Simulation summary

crystal	symmetry	system	method	atomic volume [Å³/atom]
InAl5P3Sb3	P3m1, No. 156	ε_biax = +1.6% in the (0001) plane	DFT (PBEsol)	26